{"formula": "monoclinic hafnium oxide", "case": "W–Y complex (WHf–YHf), q = +1", "xc": "DFT (r2SCAN)", "remark": "such values missed their lab check", "initial-state O 1s binding-energy shift from the perfect crystal (one atom 3.1 Å from the defect's centre, the lower in value of 2 sorts there) [eV]": 0.05, "initial-state O 1s binding-energy shift from the perfect crystal (one atom 3.1 Å from the defect's centre, the higher in value of 2 sorts there) [eV]": 0.63, "initial-state O 1s binding-energy shift from the perfect crystal (one atom 3.3 Å from the defect's centre) [eV]": 0.86, "initial-state O 1s binding-energy shift from the perfect crystal (one atom 3.5 Å from the defect's centre) [eV]": -0.07, "initial-state O 1s binding-energy shift from the perfect crystal (one atom 3.7 Å from the defect's centre) [eV]": 0.72, "initial-state O 1s binding-energy shift from the perfect crystal (one atom 3.9 Å from the defect's centre) [eV]": -0.08}